Simulation summary

compound & system & method & remark & result \\
\hline
gas-phase reaction Rh(iPr-amd)(C2H4)2 + H2 → RhH(C2H4)2 + HiPr-amd & iPr-amd: N,N'-diisopropylacetamidinato & ωB97M(2)//PBE0-D3(BJ) & not checked against measurements; the saddle lies below the separated products; oxidative addition wasn't searched & activation enthalpy at 298 K (one step, from separated reactants) 74.5 kJ/mol \\
the gas-phase reaction MoCl5 + Si(OH)(OSiH3)3 → Mo(OH)Cl4 + SiCl(OSiH3)3 & second reactant: a molecular model of a lone silanol; surface modeled: silica & r2SCAN-D4//ωB97X-D3(BJ) & not checked against measurements & activation enthalpy at 298 K (from separated reactants, doublet path) 37.6 kJ/mol \\